DFT results

DFT-r2SCAN run on rhombohedral Rb3Co2H9 (space group No. 160) finished: ρ_calc = 3.16 g/cm3, signed distance to the hull of all other phases (positive above) = -27 meV atom⁻¹, energy of cohesion = 2.56 eV/atom
DFT-r2SCAN run on ScBe2C2 (space group P-3m1) finished: formation energy = -0.34 eV/atom
r²SCAN+rVV10 run on rhombohedral Cs4ZrTe3Se (space group No. 161) finished: formation energy = -1.37 eV/atom
DFT-r2SCAN run on trigonal Sc2Se3 (space group No. 162) finished: ρ_calc = 4.46 g/cm3, signed distance to the hull of all other phases (positive above) = 46 meV atom⁻¹, energy of cohesion = 5.05 eV/atom [experimental value: Sc2Se3 (Fddd): cohesive energy 4.91 eV per atom (heats of formation); Sc2Se3 (Sc2S3 type, orthorhombic, Fddd): density 4.55 g/cm³ (298 K)]
optB86b-vdW run on hexagonal CsHgSb (space group No. 187) finished: formation energy = -0.41 eV/atom
r²SCAN+D4 run on zavaritskite (BiOF) (space group P4/nmm) finished: formation energy = -1.99 eV/atom
Boltzmann equation in PET-MAD, on a structure that the potential relaxed and DFT didn't run on monoclinic RbNaP2 (space group No. 14), temperature: 300 finished: average phonon thermal conductivity at room temperature from Boltzmann transport with an ML potential = 1.12 W/m·K, lattice thermal conductivity along the most conductive direction at room temperature from the Boltzmann transport equation with a machine-learned potential = 1.47 W/m·K, lattice thermal conductivity along the least conductive direction at room temperature (BTE, machine-learned potential) = 0.61 W/m·K, lattice thermal conductivity anisotropy ratio κ_max/κ_min at room temperature (BTE, machine-learned potential) = 2.41, κL,avg (300 K, isotopically pure, BTE, MLIP) = 1.12 W/m·K, average fractional linewidth Γ/ω at room temperature from the phonon BTE with an ML potential = 3.5 %
DFT-r2SCAN run on orthorhombic Li2Ge2O5 (space group No. 37) finished: electron DOS mass = 0.52 m_e, electron effective mass in the lightest direction = 0.49 m_e, largest principal value of the conduction-band effective mass tensor = 0.55 m_e, energy of the next band above the CBM at the same k-point, relative to the CBM = 2.30 eV, density of states effective mass of holes mdh = 5.22 m_e, hole effective mass in the lightest direction = 2.38 m_e
DFT-r2SCAN run on rhombohedral CsBaF3 (space group No. 161) finished: high-frequency dielectric constant ε∞ = 2.17, wavenumber of the lowest optical phonon at the Γ point = 49 cm^-1, highest Γ-point phonon frequency including LO–TO splitting = 377 cm^-1
DFT-r2SCAN run on PdP3 (space group Im-3) finished: formation energy = -0.29 eV/atom
r²SCAN+rVV10 run on tetragonal KAgF4 (space group No. 140) finished: net spin moment = 0.00 μB/atom
r²SCAN, of the electrons alone, at long wavelengths run on Y6MoO12 (space group R-3) finished: refractive index = 2.110, birefringence = 0.057
r²SCAN+rVV10 run on RbAg3Te2 (space group C2/m) finished: formation energy = -0.45 eV/atom
DFT-r2SCAN run on cubic perovskite NaOsO3 finished: mean atomic volume = 11.3 Å³/atom
DFT-r2SCAN run on tetragonal SrCaSb (space group No. 139) finished: calculated smallest direct gap = 0.39 eV
r²SCAN+rVV10 run on monoclinic BiSbTeSe2 (space group No. 11) finished: net spin moment = 0.00 μB/atom